Ca2Sr (P-3m1) | DFT (r2SCAN) | Ca–Ca nearest-neighbor distance 3.93 angstrom | Sr–Sr nearest-neighbor distance 4.07 angstrom
C16H32CoN2O16P4 (P-1) | r²SCAN+rVV10 | depth of the other spin channel's band edge below the valence band maximum 1.04 eV | opposite-spin conduction band edge above the CBM 1.40 eV